[transition-state theory on r2SCAN+rVV10 (no better than guessing on published processes)] pristine TiN(100) against an amorphous SiO2 surface carrying 4.1 OH groups per nm², initial uptake of (1-ethyl-1,4-cyclohexadiene)(ethylbenzene)ruthenium after the inhibitor 3-hexyne (100 Pa; a layer with a one-molecule gap in each cell wherever it stays), precursor pressure of 10 Pa (remark: this method missed its lab check on sticking probabilities; first steps on ideal surfaces, not a film's selectivity; one patch of a glass that a learned potential made; the limits are for a further step that takes 1 s or no time; the reference surface relaxed to a lower form; the slab has a lower form; this approach missed its lab check on selectivity; uptake on SiO2 is rough; uptake on TiN(100) is rough): lower limit of lg(r_TiN(100)/r_SiO2) at 150 °C = -20.2, lower limit of lg(r_TiN(100)/r_SiO2) at 250 °C = -17.1, lower limit of lg(r_TiN(100)/r_SiO2) at 350 °C = -14.5, upper limit of log10 of the uptake rate on TiN(100) over that on SiO2 at 150 °C = -15.8, upper limit of log10 of the uptake rate on TiN(100) over that on SiO2 at 250 °C = -9.9, upper limit of log10 of the uptake rate on TiN(100) over that on SiO2 at 350 °C = -6.9